Calculated properties

According to LDA, Al2GaF9 (P-3m1) (remark: doubtful: the cell and its end members may not have kept one structure) has a ΔE_mix vs. Pm-3m AlF3 and Pm-3m GaF3 of 6.413 meV per atom.

At the PET-MAD-S 1.6 (machine-learned potential) level, ordered Al0.25Ga0.75F3 (Im-3m) (remark: doubtful: the cell and its end members may not have kept one structure) shows a ΔE_mix vs. Pm-3m AlF3 and Pm-3m GaF3 of 6.279 meV per atom.

At the PBEsol level, ordered Al0.75Ga0.25F3 (Im-3m) shows a ΔE_mix vs. Pm-3m AlF3 and Pm-3m GaF3 of 8.055 meV per atom.